Computed values

monoclinic ZrO2(-111) hydroxylated to 4.5 bridged OH groups/nm², C atom (in C16H41HfN4; bonded to 2 H, N and C; one of 8 alike) of reacted Hf(NEt2)4 (turned into C16H41HfN4 (with H from the slab, on O)), coverage 0.56 × 10¹⁴ cm⁻²; r2SCAN+rVV10 (remark: other products may be lower); d_min(C–H) 1.09 Å; maximum C–H bond length 1.10 Å; d(C–N) 1.47 Å; bonded C–C distance 1.53 Å; height above the topmost non-hydrogen atom of the adsorbate-free surface 4.7 Å
clean Rh(111), C atom (in a molecule with no bond to the surface; bonded to 3 H and C; one of 4 alike) of intact adsorbed SiH3(NiPr2), coverage 1.01 × 10¹⁴ cm⁻²; r2SCAN+rVV10 (remark: at best metastable, as a reacted form is lower); d_min(C–H) 1.09 Å; maximum C–H bond length 1.10 Å; bonded C–C distance 1.52 Å; height above the topmost non-hydrogen atom of the adsorbate-free surface 3.3 Å
hydroxylated monoclinic HfO2(-111), with 2.3 terminal OH and 2.3 bridging OH per nm², C atom (in C4H10Ga; bonded to 2 H, C and Ga; one of 2 alike) of the adsorbed product of the step O-H* + GaEt3 → O-GaEt2* + C2H6, coverage 0.76 per nm²; r2SCAN+rVV10 (remark: the product may have lower forms); d_min(C–H) 1.09 Å; maximum C–H bond length 1.10 Å; bonded C–C distance 1.53 Å; d(C–Ga) 1.97 Å; height above the topmost non-hydrogen atom of the adsorbate-free surface 1.9 Å
(0001)-oriented α-Al2O3 with its surface hydroxylated to 15.3 bridging OH per nm², C atom (in C4H10AlO2; bonded to 3 H and C; one of 2 alike) of the adsorbed product of the step O-AlMe(OiPr)* + H2O2 → O-Al(OMe)(OiPr)* + H2O (earlier: AlMe2(OiPr) monomer binds at O-H and loses Me as CH4), coverage 0.73 × 10¹⁴ cm⁻²; r2SCAN+rVV10 (remark: the product may have lower forms); d_min(C–H) 1.09 Å; maximum C–H bond length 1.10 Å; bonded C–C distance 1.52 Å; height above the topmost non-hydrogen atom of the adsorbate-free surface 4.1 Å
β-Si3N4(0001) surface with 6.0 NH2 and 6.0 NH groups per nm², C atom (in a molecule with no bond to the surface; bonded to 3 H and N; one of 8 alike) of intact adsorbed Sn(NMe2)4, coverage 0.67 × 10¹⁴ cm⁻²; r2SCAN+rVV10; d_min(C–H) 1.09 Å; maximum C–H bond length 1.10 Å; d(C–N) 1.45 Å; height above the topmost non-hydrogen atom of the adsorbate-free surface 3.5 Å
bare C54-phase TiSi2(001), C atom (bonded to 3 H and N; C-N 1.47 Å; one of 3 alike) of intact adsorbed W(NtBu)2(NMe2)2, coverage 0.64 × 10¹⁴ cm⁻²; r2SCAN+rVV10 (remark: the thin slab distorts; the surface is metastable, as it has a lower form; partly dissociated, with a bond stretched by over 18%; a bond of the surface opens); d_min(C–H) 1.09 Å; maximum C–H bond length 1.10 Å; height above the topmost non-hydrogen atom of the adsorbate-free surface 2.7 Å
clean, distorted cubic TaN(100) surface, C atom (bonded to 3 H and C; one of 3 alike) of intact adsorbed AlEt3, coverage 0.65 × 10¹⁴ cm⁻²; r2SCAN+rVV10 (remark: the thin slab distorts; the surface is metastable, as it has a lower form); d_min(C–H) 1.09 Å; maximum C–H bond length 1.10 Å; bonded C–C distance 1.53 Å; height above the topmost non-hydrogen atom of the adsorbate-free surface 2.5 Å
Si(100)-(2×1):F with F–Si–Si–F dimers, C atom (in C6H18N3Ti; bonded to 3 H and N; one of 6 alike) of reacted Ti(NMe2)4 (split into C6H18FN3Ti (with F from the slab, with no bond to the surface) and C2H6N (on Si)), coverage 0.85 × 10¹⁴ cm⁻²; r2SCAN+rVV10 (remark: other products may be lower); d_min(C–H) 1.09 Å; maximum C–H bond length 1.10 Å; d(C–N) 1.44 Å; height above the topmost non-hydrogen atom of the adsorbate-free surface 3.2 Å
AlN(10-10) (clean surface), C atom (in C9H24HfN3; bonded to 3 H and C; one of 3 alike) of reacted Hf(NEtMe)4 (split into C9H24HfN3 (on Al and N) and C3H8N (on Al)), coverage 0.59 × 10¹⁴ cm⁻²; r2SCAN+rVV10 (remark: other products may be lower); d_min(C–H) 1.09 Å; maximum C–H bond length 1.10 Å; bonded C–C distance 1.52 Å; height above the topmost non-hydrogen atom of the adsorbate-free surface 2.6 Å
clean Mo(110), C atom (bonded to 3 H and Zn) of intact adsorbed ZnMe2, coverage 0.89 × 10¹⁴ cm⁻²; r2SCAN+rVV10 (remark: at best metastable, as a reacted form is lower); d_min(C–H) 1.09 Å; maximum C–H bond length 1.10 Å; d(C–Zn) 1.98 Å; height above the topmost non-hydrogen atom of the adsorbate-free surface 2.8 Å
TiN(100) (clean surface), C atom (in C4H10AlO; bonded to 3 H and Al) of the adsorbed product of the step AlMe2(OiPr) → AlMe(OiPr)* + Me*, coverage 0.86 × 10¹⁴ cm⁻²; r2SCAN+rVV10 (remark: the program warned about the relaxation's electronic state; the product may have lower forms); d_min(C–H) 1.09 Å; maximum C–H bond length 1.10 Å; d(C–Al) 1.95 Å; height above the topmost non-hydrogen atom of the adsorbate-free surface 2.9 Å
hydroxylated anatase TiO2(001) surface (4.7 terminal OH/nm²), C atom (bonded to 3 H and N; one of 2 alike) of intact adsorbed 1,3-dimethylimidazol-2-ylidene, coverage 0.78 × 10¹⁴ cm⁻²; r2SCAN+rVV10 (remark: the real surface's full reconstruction is left out; at best metastable, as a reacted form is lower); d_min(C–H) 1.08 Å; maximum C–H bond length 1.09 Å; d(C–N) 1.46 Å; height above the topmost non-hydrogen atom of the adsorbate-free surface 1.3 Å